MgCdHg$_{4}$S$_{6}$ (space group Cm) by GLLB-SC => theoretical energy band gap 1.32 eV
C$_{14}$H$_{14}$PtO$_{16}$ (space group P$\bar{1}$) by hybrid DFT (HSE06) => theoretical energy band gap 2.98 eV
Y3ScO6 (space group R-3), +3% uniaxial strain along [0001] by TPSSh => theoretical energy band gap 5.51 eV
C10H6Br6N2O2 (space group P-1) by HSE06+D3(BJ) => theoretical energy band gap 3.01 eV
GeBi$_{2}$Se$_{4}$, sheet by DFT (r2SCAN) => theoretical energy band gap 0.24 eV
BaSc$_{2}$Te$_{4}$O$_{12}$ (space group P$\bar{1}$), -3.6% uniaxial deformation along [100], cell otherwise fixed by sX-LDA => theoretical energy band gap 4.36 eV
BaAgZn$_{6}$ (space group P4/mmm) by MS2 => theoretical energy band gap 0.00 eV
Sr$_{2}$ZrRuO$_{6}$ (space group I4/m) by DFT (PBEsol) => theoretical energy band gap 0.00 eV